Computed values

gaseous SiMe2F(NHSiMe3)⁺, doublet, cation of: fluorodimethyl(trimethylsilylamino)silane
functional: ωB97X-D3(BJ)
F-Si-N angle (at the central atom): 102 degrees